DFT results

Compound & Case & Functional & Remark & Franck–Condon (vertical) charge transition level, -2 → -1, above the Al$_{0.25}$Ga$_{0.75}$N valence band edge [eV] & Reorganization energy in the final charge state, q = -2 → -1 [eV] & Offset ΔQ of the potential energy minima in the configuration coordinate diagram, -1/-2 [amu^½ Å] \\
\hline
an N vacancy near the interface of Si3N4 on the polar faces of Al0.25Ga0.75N & 2.3 Å into the amorphous Si3N4 from interface 2, the N face, (000-1), of Al0.25Ga0.75N against Si3N4, at a site bonded to 3 Si & hybrid DFT (HSE06) & one site in one model; one charge is only metastable; the defect moves or rebonds away from this site; not converged with the cell's size; this method missed its lab check; includes rebonding & 2.53 & 2.98 & 10.2 \\